Simulation summary

With transition-state theory on rev-vdW-DF2//r2SCAN+rVV10, we obtain for the reaction hexyne → C6H10(HO)* (in which the surface's Si-O bond parts, with what it took from the surface in brackets; hexyne = 3-hexyne) on amorphous SiO₂ with 4.1 OH/nm² (1.45 nm² cell, gas at 10 Pa) (remark: this method missed its lab check on sticking probabilities; one patch of a glass that a learned potential made; the slab has a lower form; with estimated vibrations) a log10 of the net rate per site in s⁻¹ at 150 °C, for this reaction in the absence of competing ones of -14.1, a log10 of the net rate per site in s⁻¹ at 250 °C, for this reaction in the absence of competing ones of -11.6, a log10 of the net rate per site in s⁻¹ at 350 °C, for this reaction in the absence of competing ones of -10.0 and a log10 of the net rate per site in s⁻¹ at 450 °C, for this reaction in the absence of competing ones of -8.9.